First-principles data

GGA-PBEsol predicts that a Rh atom occupying a Si lattice site (RhSi) in 3C-SiC (defect charge of +1) (remark: from a small supercell, whose images affect the defect strongly) has a direction-independent on-site spring constant k of rhodium of 19.4 eV/Å².